Compound	Symmetry	Case	Method	DOS within ~0.4 eV of EF [states/eV per atom]
SrAg2InGa	Imm2	neutral point defect Ga_{i}, 25-atom cell	r2SCAN meta-GGA	0.380